Calculated properties

When the band of the O-H stretch of OH bonded to two Hf (one mode per cell) at the reacting site before the step O-MoF5* + H2O → O-MoF4(OH)* + HF (earlier: MoF6 binds at O-H and loses F as HF) on hydroxylated m-HfO2(-111) surface (OH coverage: 2.3 nm⁻² terminal, 2.3 nm⁻² bridging) (lateral cell size 1.3 nm²) is calculated with DFT (PBEsol) (remark: not checked against measurements; other bonds also changed, which the equation doesn't show; rough, from few k-points), the total in-plane IR intensity per cell (both components added) is 4.1 km/mol. We ran transition-state theory on PBEsol with r²SCAN+rVV10's prefactor on one Mn adatom on strained Cu(110) (εxx = εyy = +3%) (remark: not checked against measurements; the adatom is metastable, as it's lower once it enters or rearranges the surface) and found that its jump rate per path in the next-easiest direction after the easiest at 25 °C is 4.8e-09 s⁻¹, its jump rate per path in the next-easiest direction after the easiest at 100 °C is 7.3e-05 s⁻¹, its jump rate per path in the next-easiest direction after the easiest at 250 °C is 4.3 s⁻¹ and its jump rate per path in the next-easiest direction after the easiest at 400 °C is 1900 s⁻¹. When polar orthorhombic (Pca21) ZrO2 with Ce on 12.5% of the cation sites ((001) film at +2% biaxial strain, one quasi-random Zr28Ce4O64 cell, lowest unconstrained path found for polarization reversal in 32 formula units) is calculated with DFT (LDA) (remark: not checked against measurements; the path passes a structure below both polar states), the switching barrier Eb is 18.6 meV per formula unit. When the reaction N-H* + Ni(iPr-amd)2 → N-Ni(iPr-amd)* + HiPr-amd (first ligand exchange; iPr-amd = N,N'-diisopropylacetamidinato) on β-Si3N4(0001), surface coverage 6.0 NH2 nm⁻² and 6.0 NH nm⁻² (1.50 nm² slab cell) is calculated with RPBE//r²SCAN+rVV10 (remark: r2SCAN+rVV10 missed its lab check on barriers; a higher saddle may lie on the way; a spin crossing wasn't calculated), the ΔE‡ (from the adsorbed state) is 2.18 eV, the ETS relative to separated reactants is 2.67 eV and the reverse activation energy from the adsorbed products is 0.21 eV. We ran rev-vdW-DF2 on crystalline SbBr3 (orthorhombic molecular crystal, Pnma (No. 62), Z = 4) and found that its average Sb–Br bond length is 2.596 Å, its smallest intermolecular Sb–Br separation is 3.41 Å and its smallest intermolecular Br–Br separation is 3.62 Å. When the reaction O-H* + BCl3 → O-BCl2* + HCl (first ligand exchange) on chlorinated α-Al2O3(0001), with 5.1 terminal Cl and 5.1 bridging OH per nm² (1.37 nm² cell) is calculated with HSE06-D3(BJ)//r²SCAN+rVV10 (remark: not checked against measurements), the reactant adsorption energy (negative if bound) is -0.27 eV and the energy of reaction ΔEr at the most favourable site studied (reactants and products both separated) is 0.85 eV. We ran G0W0@ωB97X-D3(BJ)//ωB97X-D3(BJ) on gaseous MoO2I (name: iododioxomolybdenum) (remark: not checked against measurements) and found that its vertical ionization energy from occupied level 7 (counted from the HOMO, degenerate levels as one) is 13.3 eV, its vertical ionization energy from occupied level 8 (counted from the HOMO, degenerate levels as one) is 13.7 eV, its vertical ionization energy from occupied level 9 (counted from the HOMO, degenerate levels as one) is 14.1 eV, its vertical ionization energy from occupied level 10 (counted from the HOMO, degenerate levels as one) is 14.6 eV, its vertical ionization energy from occupied level 11 (counted from the HOMO, degenerate levels as one) is 14.9 eV and its vertical ionization energy from occupied level 12 (counted from the HOMO, degenerate levels as one) is 21.4 eV. We ran PBE0-D3(BJ) on r²SCAN+rVV10 geometries on the reaction B-N + H2S → B-SH + H-N of one molecule with one B-N bond in amorphous sp²-bonded BN (at one 1.46 Å bond picked as typical, with the attacked B bonded to 3 N, and the leaving N to 3 B at angles of 121° and 129° to the bond) (remark: the same calculation in r2SCAN+rVV10 missed its lab check on reaction energies; the glass is a bond-switching model) and found that its reaction energy relative to the gas-phase molecule and the pristine glass (negative = exothermic) is 0.26 eV. We ran hybrid DFT (HSE06) on a S substitutional on O in ordered Hf0.5Zr0.5O2 in Pc, #7 (O site, CN = 2 Hf + 1 Zr, ⟨d⟩ = 2.11 Å, M = 0 μB (q = +4) and 1 μB (q = +3), metastable geometry for q = +4) (remark: it has rearranged away from the named sites; one charge is never the lowest (negative U); the host also self-traps holes; such energies were too low in their lab check) and found that its vertical photoionization energy for hole emission from charge state +4 is 3.70 eV. When Ge randomly substituted for Al in aluminum (Al) in Fm-3m, #225 (defect-to-lattice-site ratio 5.8:100, frozen ions, orientationally averaged) is calculated with PBEsol + Kubo-Greenwood, the electrical resistivity in the T → 0 limit is 3.7 micro-ohm cm and the ρ_res/c (c = defect concentration) is 0.64 μΩ cm per % of sites. We ran TASK on interstitial Cl near the interface of HfO2/SiO2 on Si(001) (model 2) (1.7 Å into the amorphous SiO2 from interface 4, the lower (001) face of Si against SiO2, bonded to 1 Si at charge +1, bonded to 1 Hf + 1 Si at charge -1) (remark: one site in one model; its rebonding leaves an atom further out short of a bond; not converged with the cell's size; the same calculation in HSE06 missed its lab check) and found that its (+1/0) charge transition level above the Si VBM is 0.11 eV. We ran RPBE ΔSCF on r²SCAN+rVV10 geometries on a W atom (bonded to 4 N, and to Ir of the surface) of intact adsorbed W(NtBu)2(NMe2)2 on bare Ir(111) surface (θ = 0.63 nm⁻²) (remark: its lab check passed, but had no case like this; its calibration, in a metal, may not carry over; less sure for a transition metal in a compound) and found that its W 4f7/2 BE (vs. EF, one-point calibration to experiment) is 32.39 eV.